{"formula": "Nb2SnWS4Se4", "sg": "Pmm2, no. 25", "xc": "LDA", "remark": "doubtful: it includes the strain energy of another functional's geometry", "energy of mixing from NbWS2Se2 and NbSnS2Se2 in the Pmm2 structure [meV/atom]": 86.28}